V5GaGe2 (C2/c), neutral Ge-on-Ga antisite, 32-atom cell / DFT (PBEsol) / DOS within ~0.4 eV of E_F 0.817 states/eV per atom
M-type lutetium orthotantalate (#15), P substitutional on O (P_O) (3-fold site), 1-in-16 replacement / HSE06 hybrid DFT / lattice parameter along the a axis 7.106 Å / cell parameter along the b axis 11.15 Å / c-axis length 5.137 Å / mean dopant–nearest-neighbour distance 2.426 Å / lattice volume change on a per-atom basis 5.495 %